DFT results

| formula | space group | functional | C11 [GPa] | C12 [GPa] | C13 [GPa] | C33 [GPa] | C44 [GPa] | C66 [GPa] |
|---|---|---|---|---|---|---|---|---|
| MgTi2Ir2 | P4/mbm | r2SCAN meta-GGA | 238 | 169 | 102 | 357 | 44.5 | 62.8 |
| BaLa2MnS5 | I4/mcm | r2SCAN meta-GGA | 98.8 | 42.8 | 36.9 | 102 | 30.8 | 36.6 |